[r2SCAN+rVV10] monoclinic Au2 O3 Sn2 (Pm, no. 6): magnetic moment = 0.00 μB/atom
[r2SCAN+rVV10] monoclinic Bi5 Cd2 In2 Li5 (C2/m, no. 12): atomic volume = 27.9 Å^3/atom
[r2SCAN+rVV10] monoclinic Cd4 Hg3 I2 Te6 (Cm, no. 8): mass per unit volume = 6.44 g/cm³, energy relative to the most stable decomposition products = 30 meV atom⁻¹, atomisation energy per atom = 2.08 eV per atom
[DFT (r2SCAN)] monoclinic C3 Se1 Y2 (C2/m, no. 12): mass per unit volume = 4.47 g/cm³, atomisation energy per atom = 6.46 eV per atom
[DFT (r2SCAN)] trigonal Co2 Ru1 Tc1 (P3m1, no. 156) (remark: the magnetic order is undecided): maximum magnetic moment on an individual atom = 1.97 Bohr magnetons, magnetisation μ_0M = 0.79 T, absolute value of the spin polarization at E_F = 43 %, min(E_non-FM) − E_FM = 0.8 meV per magnetic atom
[r2SCAN+rVV10] monoclinic Al1 N1 O4 (P2/c, no. 13): energy cost of exfoliation per unit area (ΔE_exf) = 19.0 meV Å⁻²
[hybrid DFT (HSE06)] hexagonal N4 W1 Zr2 (P63/m, no. 176): theoretical electronic band gap = 0.53 eV
[r2SCAN+U] monoclinic Ba1 Fe2 O6 Ti1 (C2, no. 5): mass per unit volume = 5.48 g/cm³, energy relative to the most stable decomposition products = 38 meV atom⁻¹
[r2SCAN+rVV10] monoclinic As6 Ge3 S1 (C2/m, no. 12): mass per unit volume = 4.87 g/cm³, energy relative to the most stable decomposition products = 22 meV atom⁻¹, atomisation energy per atom = 3.45 eV per atom
[r2SCAN+rVV10] orthorhombic Bi2 S6 Sn1 Zr1 (Pmn21, no. 31): formation enthalpy = -0.85 eV per atom
[DFT (r2SCAN)] tulameenite (FePt2Cu): maximum magnetic moment on an individual atom = 3.35 Bohr magnetons, magnetisation μ_0M = 0.81 T, absolute value of the spin polarization at E_F = 41 %, min(E_non-FM) − E_FM = 18 meV per magnetic atom
[DFT (r2SCAN)] tetragonal In3 Rh4 Zr1 (I4/mmm, no. 139): magnetic moment = 0.00 μB/atom
[r2SCAN+rVV10] monoclinic Nb2 O5 Sn2 (P21/c, no. 14): atomic volume = 15.8 Å^3/atom
[DFT (r2SCAN)] trigonal B3 Y7 (P3, no. 143) (remark: the magnetic order is undecided): magnetic moment = 0.03 μB/atom
[DFT (r2SCAN)] orthorhombic Cu5 F1 O4 (Cmmm, no. 65): atomic volume = 11.8 Å^3/atom
[DFT (r2SCAN)] BaSn2AsN (P21/c): atomic volume = 26.3 Å^3/atom
[DFT (r2SCAN)] orthorhombic Gd1 Lu1 O3 (Pnma, no. 62): maximum magnetic moment on an individual atom = 6.85 Bohr magnetons, magnetisation μ_0M = 0.00 T, min(E_non-FM) − E_FM = -1 meV per magnetic atom
[r2SCAN+U] tetragonal Co1 Na1 O4 Ta1 (P4122, no. 91): formation enthalpy = -2.42 eV per atom
[r2SCAN+rVV10] triclinic F1 Si1 Sn1 (P-1, no. 2): theoretical electronic band gap = 0.00 eV
[DFT (r2SCAN)] tetragonal As1 Cs5 I3 K1 (P4/nmm, no. 129): formation enthalpy = -1.22 eV per atom
[r2SCAN+rVV10] orthorhombic As1 Cd1 Sb1(121) surface (I212121, no. 24): surface formation energy = 0.59 J m⁻²
[DFT (r2SCAN)] hexagonal B2 Ir3 Th1 (P6/mmm, no. 191) (remark: the magnetic order is undecided): magnetic moment = 0.00 μB/atom
[DFT (r2SCAN)] K4CuSb3 (P21): atomic volume = 36.9 Å^3/atom
[DFT (r2SCAN)] orthorhombic Au3 Os5 Ta24(221) surface (C222, no. 21): surface formation energy = 3.04 J m⁻²